Computed values

compound & symmetry & theory & result \\
\hline
RbCaInCl4 & I4mm & r²SCAN+rVV10 shifted to the HSE06 gap & long-wavelength limit of the optical refractive index n$_∞$ 1.75; electronic part of the relative permittivity (ε$_{el}$) 3.07; index of refraction at 589 nm 1.80; Δn (long-wavelength limit) 0.032; Δn(589 nm) 0.030; constringence 23 \\
Ca6ZnAl & I4/mmm & DFT-r2SCAN & L* (CIELAB colour) 85; a* value -1; b* value 21; CIE 1976 a,b chroma 21 \\
monoclinic C$_4$H$_6$CaN$_6$O$_8$P$_2$ & #14 & r²SCAN + SOC & hole-band spin splitting 0.00 meV; VB spin-splitting coefficient α 0.00 eV Å; conduction-band spin splitting 0.00 meV; linear spin-splitting coefficient of the conduction band 0.00 eV Å \\
tetragonal Pd$_2$LuEu & #123 & DFT-r2SCAN & total magnetic moment per atom 1.8 μ_B/atom \\